crystal  symmetry  method  E_form [eV/atom]
Al8Te3Se3S2  Pm  r2SCAN+D3(BJ)  -0.68